Simulation summary

According to PBEsol, WRuIr$_2$O$_8$ in Cmm2 (+1% [100] uniaxial strain) has a cell volume per atom of 10.8 Å³/atom.